{"compound": "cubic Zr4CP3", "space_group": "Pm-3m, No. 221", "method": "PBEsol", "remark": "doubtful: the cell and its end members may not have kept one structure", "ZrC–ZrP mixing energy (Fm-3m endmembers as reference) [meV/atom]": 170.2}
{"compound": "InGa3PSb2As", "space_group": "Pmm2", "system": "-1% uniaxial strain along [001]", "method": "r2SCAN+D3(BJ)-ATM", "total energy per atom referenced to zero strain [meV/atom]": 0.558, "uniaxial normal stress (compression negative) [GPa]": -0.679}
{"compound": "trigonal HgPbSe", "space_group": "P3m1, No. 156", "method": "r2SCAN", "elastic stiffness constant C33 [GPa]": 18.24, "elastic stiffness constant C44 [GPa]": 9.00, "Poisson's ratio (Hill)": 0.325, "polycrystalline longitudinal sound velocity [km s⁻¹]": 1.915, "S-wave velocity of the polycrystalline material [km s⁻¹]": 0.976, "Debye temperature from elastic wave velocities [K]": 103.5}
{"compound": "tetragonal Hf2TaWC4", "space_group": "I4/mmm, No. 139", "method": "PBEsol", "remark": "without LO-TO splitting", "top zone-centre optical mode [1/cm]": 696}
{"compound": "tetragonal CsRbH2I4", "space_group": "I422, No. 97", "method": "vdW-DF3-opt2", "lowest optical phonon frequency at Γ (imaginary shown as negative) [1/cm]": 17.10}
{"compound": "hexagonal ZnTa3B8", "space_group": "P6/mmm, No. 191", "method": "PBEsol", "lowest optical phonon frequency at Γ (imaginary shown as negative) [1/cm]": -78.89}
{"compound": "rhombohedral In2Al2PSb3", "space_group": "R3m, No. 160", "system": "(0001) plane strained biaxially by -1%", "method": "r2SCAN", "average volume per atom [A^3/atom]": 29}
{"compound": "rhombohedral ordered CdS0.5Te0.5", "space_group": "R3m, No. 160", "method": "PBEsol", "lowest optical phonon frequency at Γ (imaginary shown as negative) [1/cm]": 22.95}
{"compound": "SrCaS2", "space_group": "R-3m", "system": "+1% biaxial strain in the (10-10) plane", "method": "PET-MAD-S 1.6 (machine-learned potential)", "total energy per atom referenced to zero strain [meV/atom]": 1.814, "half-trace of the in-plane stress tensor (compression negative) [GPa]": 1.110}
{"compound": "EuPo", "space_group": "Fm-3m", "method": "r2SCAN", "mean density of states in a window of roughly ±0.4 eV centred on EF [states/eV per atom]": 2.630, "spin polarisation near the Fermi level [%]": 99.75, "maximum site-projected spin moment [μB]": 6.972}
{"compound": "hexagonal SrCd2Ag3", "space_group": "P6/mmm, No. 191", "method": "PBEsol", "mean density of states in a window of roughly ±0.2 eV centred on EF [states/eV per atom]": 0.316, "Drude plasma energy ħω_p averaged over directions [eV]": 6.140, "free-carrier plasma energy in the ab plane [eV]": 5.219, "c-axis Drude plasma frequency [eV]": 7.658, "bulk resistivity × MFP, directional mean [10⁻¹⁶ Ω m²]": 12.96, "in-plane ρ0 × λ (⊥ c) [10⁻¹⁶ Ω m²]": 16.65}
{"compound": "orthorhombic RuPt3", "space_group": "Cmmm, No. 65", "method": "PBEsol", "lowest optical phonon frequency at Γ (imaginary shown as negative) [1/cm]": 85.45, "EPC constant λ": 0.531, "electron mean free path λ (300 K) [nm]": 3.536}
{"compound": "LiZrRuBi", "space_group": "F-43m", "method": "PET-OMAD-S (machine-learned potential)", "ΔHf [eV atom⁻¹]": -0.4}
{"compound": "tetragonal Sr2Y", "space_group": "I4/mmm, No. 139", "system": "using the Sr2Ca cell parameters", "method": "HSE06", "remark": "doubtful", "mean density of states in a window of roughly ±0.2 eV centred on EF [states/eV per atom]": 1.450}
{"compound": "wurtzite beryllium telluride", "method": "r2SCAN", "average volume per atom [A^3/atom]": 23}
{"compound": "Sr2Mg3O5", "space_group": "Immm", "system": "+1.6% uniaxial strain along [001]", "method": "HISS", "theoretical energy gap [eV]": 4.2}